Simulation summary

When ZnNi4O5 (space group Immm) (+2% biaxial strain in the (001) plane) is calculated with DFT (PBE), the V/N is 9.8 Å³/atom.